First-principles data

GGA-PBEsol predicts that SnSiO4 (P63mc) (remark: doubtful: the cell and its end members may not have kept one structure) has an energy of mixing from SiO2 and SnO2 in the P63/mmc structure of 17.19 meV/atom.